When the reaction Rh(cyclo[CH2CH2CHCHCH2CHCHCH])(Cp)* → Rh(Cp)* + cyclo[CH2CH2CHCHCH2CHCHCH]* on Rh(111) is calculated with harmonic transition-state theory on optB88-vdW//rev-vdW-DF2 (remark: the same calculation in rev-vdW-DF2 missed its lab check on barriers; a bond is so stretched that an adsorbate may be little more than its pieces; close to its periodic image, so may depend on the cell's size; DFT didn't follow the whole path; the saddle is mainly another motion than the bond's breaking), the log10 of the forward rate constant in s⁻¹ (200 °C) is 2.4, the log10 of the forward rate constant in s⁻¹ (300 °C) is 4.1 and the log10 of the forward rate constant in s⁻¹ (400 °C) is 5.3. We ran LAK on r²SCAN geometries on an O atom (bonded to 1 In, 1 Ga and 1 Zn; 3.90 Å from the defect) at interstitial H (charge +1; as a hydroxyl; nearest metals In at 2.8 Å, Zn at 2.9 Å, In at 3.0 Å, Zn at 3.0 Å and In at 3.1 Å) in amorphous InGaZnO4 with a low mass density of 5.24 g cm⁻³ (remark: such values missed their lab check; a learned potential made the glass; includes a lasting rearrangement of the glass) and found that its quadrupole coupling C_Q of ¹⁷O is 5.40 MHz. When the reaction Ru(tmm)(CO)3 → Ru(tmm)(CO)2* + CO (Ru(tmm)(CO)3 = tricarbonyl(trimethylenemethane)ruthenium) at a full inhibitor layer of butylphosphonic acid (bound by BuPO3H2 + OH* → PC4H10O3* + H2O; 4.5 per nm²) on hydroxylated monoclinic ZrO2(-111), with 4.5 bridging OH per nm² (1.33 nm² cell, gas at 10 Pa) is calculated with transition-state theory on ωB97M-V//r²SCAN+rVV10 (remark: not checked against measurements; a surface atom is drawn up, over an unknown barrier; from a constrained structure, not a true saddle; the final products' energy is unknown; the reference layer relaxed to a lower form; with estimated vibrations), the log10 of the net rate per site in s⁻¹, ignoring competing reactions (150 °C) is -93.5, the log10 of the net rate per site in s⁻¹, ignoring competing reactions (250 °C) is -75.8 and the log10 of the net rate per site in s⁻¹, ignoring competing reactions (350 °C) is -63.7. When the gas-phase reaction Li(OEt) → LiH + MeCHO is calculated with ωB97M(2)//PBE0-D3(BJ) (remark: not checked against measurements; the saddle lies below the separated products), the activation enthalpy at 298 K (one step) is 135.1 kJ/mol. We ran RPBE//rev-vdW-DF2 on adsorbed CH3N(CH2)CH3 on Al/Co-terminated CoAl(110) (remark: the same calculation in rev-vdW-DF2 missed its lab check) and found that its formation energy (against CH4(g), NH3(g) and H2(g)) is 3.59 eV. We ran DFT (PBEsol) on H_i migration in fcc gold (path: the lowest for long-range travel) (remark: this method missed its lab check) and found that its lowest principal value of the saddle's elastic dipole less the ground state's orientation average (positive if it expands the crystal) is -1.2 eV, its middle principal value of the saddle's elastic dipole less the ground state's orientation average (positive if it expands the crystal) is -0.9 eV and its highest principal value of the saddle's elastic dipole less the ground state's orientation average (positive if it expands the crystal) is -0.9 eV. When B-doped, O-deficient anatase TiO2 (2 B_Ti + 1 V_O in 16 f.u.) (lowest arrangement found, stress-free, space group P-1, the ideal anatase cell's axes a ≤ b) is calculated with PBEsol on r²SCAN+rVV10 geometries (remark: not checked against measurements), the mean Born effective charge of Ti along a is 6.18 e, the mean Born effective charge of Ti along b is 5.78 e, the mean Born effective charge of Ti along c is 5.43 e, the mean Born effective charge of B along a is 2.78 e, the mean Born effective charge of B along b is 3.07 e and the mean Born effective charge of B along c is 2.23 e. When the W/Ta2N/W sandwich with bcc (110) leads and ~10 Å of melt-quenched Ta2N (the lowest in energy of 3 small samples, listed from the bottom up, close-packed rows parallel) is calculated with r2SCAN meta-GGA (remark: a learned potential made the glass; the film is partly ordered), the mean Bader charge of the interlayer's Ta atoms is 0.85 e and the mean Bader charge of the interlayer's N atoms is -1.74 e. When an (100)-oriented 180° domain boundary in polar orthorhombic HfO2, space group Pca2_1 (with the tetragonal pattern kept and the polar layers in register) is calculated with HSE06 on r²SCAN+rVV10 geometries (remark: not checked against measurements), the wall energy is 218 mJ/m² and the barrier for the whole wall to move one step (with oxygen crossing the cation plane) is 966.2 mJ/m². When the Se + Te system (two neutral atoms in free space) (lowest electronic state found, relative to the separate atoms) is calculated with scalar-relativistic r²SCAN (remark: not checked against measurements), the interaction energy (0.7 Å apart) is 873.1 eV, the interaction energy (0.8 Å apart) is 531.3 eV, the interaction energy (0.9 Å apart) is 326.4 eV, the interaction energy (1 Å apart) is 206.4 eV, the interaction energy (1.1 Å apart) is 134.4 eV and the interaction energy (1.2 Å apart) is 89.06 eV. When a C atom (in C11H24HfN3, which has no bond to the surface; bonded to 3 H and N; 3.9 Å above the adsorbate-free surface's top heavy atom) of reacted HfCp(NMe2)3 (turned into C11H24HfN3 (with H from the slab, with no bond to the surface)) on H_fcc/Ru(0001) at θ_H = 1 (coverage 0.99 per nm²) is calculated with r²SCAN ΔSCF on r²SCAN+rVV10 geometries (remark: not checked against measurements; other products may be lower; the hole is probably overscreened in this small cell; a charge-transfer final state, so the main line may lie higher), the core-level C 1s binding-energy shift (relative to C bonded to 3 H and N in gaseous HfCp(NMe2)3, after adding the adsorbate-free surface's work function) is 0.70 eV and the final-state (screening) part of the C 1s shift (relative to C bonded to 3 H and N in gaseous HfCp(NMe2)3, after adding the adsorbate-free surface's work function) is -1.27 eV. When the AlCl(NH2) + Cl⁻ channel of DEA to gaseous AlCl2(NH2) is calculated with B2GP-PLYP-D3(BJ)//ωB97X-D3(BJ) (remark: not checked against measurements), the thermochemical threshold energy at 0 K is 1.53 eV. We ran HSE06+rVV10 on r²SCAN+rVV10 geometries on one Ru atom on a perfect, vacancy-free 1T-SnS2 ML sheet (freestanding) (remark: not checked against measurements; assumes that the spin changes freely) and found that its barrier to pass through the sheet from where it lands is 1.79 eV. We ran DD-r²SCAN on a Tc dopant on a Si site in zincblende SiGe (an ordered alloy, net spin 2 μB at charge +1 and 1 μB at charge 0) (remark: such values missed their lab check) and found that its vertical emission energy if radiative (electron capture at charge +1) is 0.96 eV, its vertical photoionization energy (electron release from charge 0) is 1.09 eV and its vertical photoionization energy (hole release from charge +1) is 0.14 eV. When the gas-phase dissociative ionization e⁻ + GaMe3(PMe3) → GaMe3 + PMe3⁺ + 2 e⁻ is calculated with ωB97M-V//ωB97X-D3(BJ) (remark: not checked against measurements), the thermochemical threshold energy at 0 K is 8.50 eV. When the reaction Ti(CH3CH(CH3)O)3(NH2)* → Ti(CH3CH(CH3)O)3* + NH2* on N/Ti-terminated TiN(100) is calculated with optB88-vdW//rev-vdW-DF2 (remark: this method puts whole depositions too far uphill), the reaction energy (each species adsorbed separately) is 1.63 eV. When the reaction Mo(PhEt)2 → Mo(PhEt)* + PhEt (Mo(PhEt)2 = bis(ethylbenzene)molybdenum) at a full inhibitor layer of acetic acid (bound by AcOH + NH2* → C2H3O2* + NH3; 4.3 per nm²), less one molecule per cell, on a-Si3N4 surface bearing 4.3 NH2 groups and 4.3 NH groups per nm² (1.16 nm² cell) is calculated with HSE06-D3(BJ)//r²SCAN+rVV10 (remark: not checked against measurements; from a constrained structure, not a true saddle; its edge-sharing tetrahedra may be unusually reactive; one patch of a glass that a learned potential made; the slab has a lower form; the true top may be higher), the transition-state energy (relative to the separated reactants) is 0.99 eV, the activation barrier (from the adsorbed state) is 2.10 eV and the shift of the transition-state energy by the inhibitor (inhibited less uninhibited surface, each at its best site) is 0.30 eV. We ran ωB97M-V//ωB97X-D3(BJ) on the fragmentation of an isolated RuI2(CO)3 molecule into RuI2(CO)2⁻ and CO upon electron attachment (remark: not checked against measurements) and found that its thermochemical threshold energy at 0 K is -2.00 eV. We ran r²SCAN+rVV10 on the reaction PH2* + H* → PH* + H2(g) (elimination from an adsorbed fragment; the group's H leaves with the other site's H, and its P atom bonds to that site) at two neighbouring atoms of a step's edge (Si-PH2 and Si-H) on otherwise H-covered Si(001)-2×1 with unrebonded SB steps (4.73 nm² cell) and found that its length of the new P-Si bond in the product is 2.36 Å. When thermal ALD of WSi2 on Si-terminated tetragonal WSi2(112) from WF6, then Si3H8 (doses: 10 Pa for 2 s then 100 Pa for 10 s, with 5 s purges) is calculated with a mean-field microkinetic model on r²SCAN+rVV10//rev-vdW-DF2 (worse than guessing on published processes) (remark: this model missed its lab check; some by-products' volatility is assumed; saturation is unsure, as dense layers rebuild the surface; no growth of WSi2; that may be false, as this functional puts deposition too far uphill), the net Si growth per cycle (100 °C) is 0.00 atoms/nm² and the net W growth per cycle (100 °C) is 0.00 atoms/nm². When [Mn(NH3)(H2O)5]2+ = [Mn(NH3)(OH)(H2O)4]+ + H+ (aqueous) is calculated with PBE0-D3(BJ)/SMD//B3LYP-D4 with 12 explicit outer waters (remark: the same calculation in ωB97M-V/SMD missed its lab check; the method's mean absolute error on like measurements is 2.2 log units), the pKa at 25 °C is 7.5. When the V + Ba system (two neutral atoms in free space) (lowest electronic state found, spin-unrestricted) is calculated with scalar-relativistic r²SCAN, the expectation value of S² (0.7 Å apart) is 0.75, the expectation value of S² (0.8 Å apart) is 0.76, the expectation value of S² (0.9 Å apart) is 0.76, the expectation value of S² (1 Å apart) is 0.76, the expectation value of S² (1.1 Å apart) is 0.76 and the expectation value of S² (1.2 Å apart) is 3.76. We ran PBE0-D3(BJ)//ωB97X-D3(BJ) on gaseous Ru(chd)(CO)3 (name: tricarbonyl(1,3-cyclohexadiene)ruthenium) (remark: not checked against measurements) and found that its vertical ionization energy is 8.11 eV, its adiabatic ionization energy is 7.46 eV, its adiabatic electron affinity (the anion is rearranged) is 0.54 eV and its anion vertical detachment energy (the anion is rearranged) is 2.20 eV. We ran r2SCAN meta-GGA on N on C's site next to interstitial H in C [Fd-3m] (charge 0, C3v symmetry, local vibrational mode: the highest of 2, mainly a stretch of C-H) and found that its share of the mode's kinetic energy (on the defect's H) is 0.94, its share of the mode's kinetic energy (on a C 1.04 Å from the defect's H) is 0.06 and its angle of the motion from a ⟨111⟩ direction (for the defect's H) is 0 degrees.